Within HSE06, AlZn₃Ca (1 0 0) [I4mm, #107] (film thickness 4.2 Å) is found to have an electronic DOS in a window of about ±0.2 eV centered on the Fermi energy of 0.443 states/eV per atom.
Within rVV10, Ag substituting for Cu in CuMnBr6 [C2/m] (1 in 4) (remark: doubtful) is found to have a total spin magnetic moment of the cell of 9.444 μB.